DFT results

intermetallic Pd9AlSn2 (P-3m1) by LDA (remark: doubtful: it includes the strain energy of another functional's geometry) => energy of mixing from Pd3Sn and Pd3Al in the Pm-3m structure 10.28 meV/atom